DFT results

The reaction O-H* + HfCl4 → O-HfCl3* + HCl at a full inhibitor layer of pivalic acid (bound by tBuCOOH + OH* → C5H9O2* + H2O; 2.8 per nm²), less one molecule per cell, on amorphous SiO2 with 4.1 OH per nm² (1.45 nm² cell, gas at 10 Pa) was studied in transition-state theory on ωB97M-V//r2SCAN+rVV10 (remark: not checked against measurements; one patch of a glass that a learned potential made; the slab has a lower form; with estimated vibrations), where its Arrhenius activation energy E_a with the adsorbed state as initial state, T = 250 °C equals 0.58 eV, its common logarithm of the forward reaction rate coefficient (per second, from the adsorbed state) at 250 °C equals 7.5, its log10 of the backward rate constant (s⁻¹) at 250 °C equals 9.1, its Arrhenius activation energy for desorption of the gaseous product at 250 °C equals 0.36 eV, its common logarithm of k_des in s⁻¹ for the volatile product at 250 °C equals 12.2 and its decadic logarithm of the reaction probability per incident molecule at 250 °C equals 0.0.